First-principles data

Crystal, Space group, System, Functional, Result, observed
tetragonal chromium(II) sulfide, #131, -, DFT-r2SCAN, energy of formation -0.8 eV per atom, CrS (α): formation enthalpy -155.65 kJ/mol (298 K)
Ti2Ga6SiC, R-3m, "wavelength: 532, thickness: 10", "PBEsol, for the best-conducting or the mean polarisation", energy of the lowest plasmon for the best-conducting or the mean polarisation 14.45 eV, -
BaBC3N3(CN), C2/m, -, DFT-HSE06, calculated least direct gap 4.79 eV, -
half-Heusler AsCoZr, -, -, DFT-r2SCAN, net moment 0.0 μB per atom, -
hexagonal AcCsHg4, #191, -, DFT-r2SCAN, density 9.25 g/cm³; energy above competing phases 8 meV/atom; cohesive energy 1.43 eV/atom; states at Fermi level 0.62 per eV per atom, -
monoclinic BeCN2, #8, -, DFT-HSE06, calculated least direct gap 4.19 eV; density 1.87 g/cm³, -
Ni2CrSbO6, R3, -, r2SCAN+U, density 6.16 g/cm³; energy above competing phases 6 meV/atom, -
orthorhombic MgO4Te, #65, -, DFT-r2SCAN, mean electron mass 0.33 electron masses, -